DFT results

When polar orthorhombic (Pca21) ZrO2 with Ti on 6.25% of the cation sites (stress-free, one quasi-random Zr30Ti2O64 cell) is calculated with DFT-PBEsol, the mean static permittivity (at fixed strain) is 29.0, the static permittivity along the long axis a (at fixed strain) is 24.4, the static permittivity along b (at fixed strain) is 32.1 and the static permittivity along the polar axis c (at fixed strain) is 30.7.
When an anatase TiO2 supercell of 12 formula units with 2 Ti replaced by Al and 1 O vacancy (stress-free P1 structure, one SQS configuration, indexed on the ideal anatase cell with a ≤ b, 0 K single-domain value at constant strain) is calculated with DFT (LDA) (remark: the same calculation in r2SCAN+rVV10 missed its lab check), the permittivity between fields of ±1 MV/cm (along b) is 35.8, the polarization induced by 1 MV/cm (along b, in the stiffer sense) is 3.08 μC/cm², the energy density stored at 1 MV/cm (along b, in the stiffer sense) is 1.53 J/cm³, the polarization induced by 1 MV/cm (along b, in the softer sense) is 3.08 μC/cm² and the energy density stored at 1 MV/cm (along b, in the softer sense) is 1.54 J/cm³.
When an O atom (bonded to 1 In and 2 Ga; 3.00 Å from the defect) at an O vacancy (charge +2; the missing O was bonded to 1 In, 1 Ga and 1 Zn; nearest metals In at 2.8 Å, Zn at 2.9 Å, Ga at 3.1 Å, In at 3.3 Å and Ga at 3.5 Å) in amorphous phase of In-Ga-Zn-O with 2:3:1 cation stoichiometry is calculated with LAK on r²SCAN geometries (remark: such values missed their lab check; a learned potential made the glass; includes a lasting rearrangement of the glass), the quadrupole coupling C_Q of ¹⁷O is 6.05 MHz.
When an As dopant on a Si site neighboring a F dopant on an O site in alpha-quartz silica (lowest formation energy configuration for each q) is calculated with DFT-HSE06 (remark: the pair may not be bound; not checked against measurements), the transition level above the valence band top at a hydrostatic volume change of -1.5% (+2/0) is 1.720 eV, the transition level above the valence band top at a hydrostatic volume change of +1.5% (+2/0) is 1.585 eV, the transition level above the valence band top at -2% biaxial strain in the (001) plane (+2/0) is 1.839 eV, the transition level above the valence band top at +2% biaxial strain in the (001) plane (+2/0) is 1.463 eV, the transition level above the valence band top at -1% strain under uniaxial stress along [100] in the most favourable orientation (+2/0) is 1.708 eV and the transition level above the valence band top at +1% strain under uniaxial stress along [100] in the most favourable orientation (+2/0) is 1.615 eV.
When one Rh atom on free-standing monolayer h-BN with a four-atom hole (one B and its three neighbours) (where it lands, in a periodic sheet of 68 atoms) is calculated with r²SCAN+rVV10, the highest filled level relative to the vacuum (on the atom's side) is -4.54 eV and the lowest empty level relative to the vacuum (on the atom's side) is -3.55 eV.
We ran r²SCAN-D4//ωB97X-D3(BJ) on the polar dissociation of an isolated TaO(NH2)2 molecule to Ta(NH2)2⁺ and O⁻ by electron impact (remark: not checked against measurements; a ground state's spin is unsure) and found that its thermochemical threshold energy at 0 K is 13.22 eV.
When the Os2Al3-type Ru2Al3(110)/3.2 O atoms per nm²/Os2Al3-type Ru2Al3(110) junction (bottom-to-top order, close-packed directions parallel) is calculated with RPBE (remark: the same calculation in r2SCAN missed its lab check; an idealized interface), the work of separation (at the weakest cut) is 2.67 J/m².
We ran r²SCAN+rVV10 on rev-vdW-DF2 geometries on an ordered monolayer of the alkyne C6H10 (R-C≡CH → RCC* + ½ H2, R = butyl) on clean Ru(0001) (molecules packed at 3.97 per nm², 1 to a cell) (remark: not checked against measurements) and found that its reaction energy per molecule (from the uncoated surface and the gas, negative if favourable) is -3.02 eV and its work function of the uncoated surface is 5.16 eV.